## Sc3MnCo4Ru4Al4 (P-43m), double counting: fixed, bands: r2scan, kelvin: 600
r²SCAN+DMFT at 600 K with a fixed double counting results
remark: with mostly assumed scattering
paramagnet's power factor at 600 K by DMFT: 0.5 μW/(cm K²)
paramagnet's electronic thermal conductivity at 600 K by DMFT: 23.8 W/(m K)

## Mg2MnTi3O8 (R3m), u: 3.0, double counting: following, bands: pbesol, kelvin: 600
PBEsol+DMFT at 600 K with U = 3 eV results
remark: with mostly assumed scattering
paramagnet's power factor at 600 K by DMFT: 8.7 μW/(cm K²)
paramagnet's electronic thermal conductivity at 600 K by DMFT: 4.5 W/(m K)

## KMn3 (P6_3/mmc, hexagonal), double counting: fixed, bands: r2scan, kelvin: 600
r²SCAN+DMFT at 600 K with a fixed double counting results
paramagnet's power factor at 600 K by DMFT: 0.0 μW/(cm K²)

## LaFeC2 (Amm2, orthorhombic), double counting: fixed, bands: r2scan, kelvin: 600
r²SCAN+DMFT at 600 K with a fixed double counting results
remark: with mostly assumed scattering
paramagnet's power factor at 600 K by DMFT: 0.0 μW/(cm K²)
paramagnet's electronic thermal conductivity at 600 K by DMFT: 11.1 W/(m K)

## V7Fe17Ga4Al4 (I4mm)
r²SCAN+DMFT at 600 K with a fixed double counting results
remark: sensitive to the assumed scattering
paramagnet's power factor at 600 K by DMFT: 2.1 μW/(cm K²)

## DyMnNi4 (F-43m, cubic), u: 7.6, j: 1.3, double counting: fixed, bands: r2scan, kelvin: 600
r²SCAN+DMFT at 600 K with U = 7.6 eV, J = 1.3 eV and a fixed double counting results
remark: with mostly assumed scattering
paramagnet's power factor at 600 K by DMFT: 1.5 μW/(cm K²)
paramagnet's electronic thermal conductivity at 600 K by DMFT: 19.0 W/(m K)

## Mg2MnPd3Te3 (Imm2, orthorhombic), double counting: fixed, bands: r2scan, kelvin: 600
r²SCAN+DMFT at 600 K with a fixed double counting results
remark: with mostly assumed scattering
paramagnet's power factor at 600 K by DMFT: 0.3 μW/(cm K²)
paramagnet's electronic thermal conductivity at 600 K by DMFT: 0.8 W/(m K)

## Ti6Fe15Si7 (R-3, rhombohedral), double counting: fixed, bands: r2scan, kelvin: 600
r²SCAN+DMFT at 600 K with a fixed double counting results
remark: with mostly assumed scattering
paramagnet's power factor at 600 K by DMFT: 1.6 μW/(cm K²)
paramagnet's electronic thermal conductivity at 600 K by DMFT: 0.9 W/(m K)

## MnGe5Te6Se (R3m, rhombohedral), double counting: fixed, bands: r2scan, kelvin: 600
r²SCAN+DMFT at 600 K with a fixed double counting results
remark: with mostly assumed scattering
paramagnet's power factor at 600 K by DMFT: 2.6 μW/(cm K²)

## MnNi8 (I4/mmm, tetragonal), double counting: fixed, bands: r2scan, kelvin: 600
r²SCAN+DMFT at 600 K with a fixed double counting results
remark: sensitive to the assumed scattering
paramagnet's power factor at 600 K by DMFT: 2.3 μW/(cm K²)

## CoCu (P-3m1, trigonal), double counting: fixed, bands: r2scan, kelvin: 600
r²SCAN+DMFT at 600 K with a fixed double counting results
remark: with mostly assumed scattering
paramagnet's power factor at 600 K by DMFT: 0.0 μW/(cm K²)
paramagnet's electronic thermal conductivity at 600 K by DMFT: 42.2 W/(m K)

## MnPdCu6 (Fm-3m, cubic), double counting: fixed, bands: r2scan, kelvin: 600
r²SCAN+DMFT at 600 K with a fixed double counting results
remark: sensitive to the assumed scattering
paramagnet's power factor at 600 K by DMFT: 35.8 μW/(cm K²)

## BaRu4O8 (I4/m, tetragonal), double counting: following, bands: r2scan, kelvin: 600
r²SCAN+DMFT at 600 K results
remark: with mostly assumed scattering
paramagnet's power factor at 600 K by DMFT: 0.0 μW/(cm K²)
paramagnet's electronic thermal conductivity at 600 K by DMFT: 5.1 W/(m K)

## KBa2CrMo2O9 (P-3m1, trigonal), double counting: following, bands: r2scan, kelvin: 600
r²SCAN+DMFT at 600 K results
remark: with mostly assumed scattering
paramagnet's power factor at 600 K by DMFT: 7.7 μW/(cm K²)
paramagnet's electronic thermal conductivity at 600 K by DMFT: 5.3 W/(m K)

## CrGe5Te6Se (R3m), double counting: fixed, bands: r2scan, kelvin: 600
r²SCAN+DMFT at 600 K with a fixed double counting results
remark: with mostly assumed scattering
paramagnet's power factor at 600 K by DMFT: 1.8 μW/(cm K²)
paramagnet's electronic thermal conductivity at 600 K by DMFT: 9.2 W/(m K)

## L12-ordered CoPt3, j: 1.2, double counting: fixed, bands: r2scan, kelvin: 600
r²SCAN+DMFT at 600 K with J = 1.2 eV and a fixed double counting results
remark: with mostly assumed scattering
paramagnet's power factor at 600 K by DMFT: 0.4 μW/(cm K²)
paramagnet's electronic thermal conductivity at 600 K by DMFT: 44.0 W/(m K)